First-principles data

molybdenum disilicide (space group I4/mmm, No. 139), Si-on-Mo antisite defect
functional: PBEsol + dilute-defect thermodynamics with r2SCAN vibrations
remark: not checked against measurements; may not be converged with the cell's size
lg cd at thermal equilibrium, 400 °C, stoichiometric material, cd per lattice site: -25.7
log₁₀ of the thermal-equilibrium defect concentration per lattice site at 400 °C for an 0.2 at.% Mo excess: -56.0
log₁₀ of the thermal-equilibrium defect concentration per lattice site at 400 °C for an 0.2 at.% Si excess: -3.9

dizirconium silicide (space group I4/mcm, No. 140), Si interstitial, interstitial void site, not a split interstitial, lowest-energy configuration found
functional: PBEsol + dilute-defect thermodynamics with r2SCAN vibrations
remark: not checked against measurements
lg cd at thermal equilibrium, 400 °C, stoichiometric material, cd per lattice site: -27.5
log₁₀ of the thermal-equilibrium defect concentration per lattice site at 400 °C for an 0.2 at.% Si excess: -17.6
log₁₀ of the thermal-equilibrium defect concentration per lattice site at 400 °C for an 0.2 at.% Zr excess: -39.2